Simulation summary

Calculations on Ba2La2Zn13 (I4/mmm) with r2SCAN+rVV10 yield a theoretical band gap E_g of 0.00 eV. Calculations on CaLa2Al2TiO9 (#158) with DFT-r2SCAN yield a ρ of 5.65 g/cm3, an energy relative to the most stable decomposition products of 9 meV/atom and a cohesive energy (E_coh) of 6.71 eV per atom.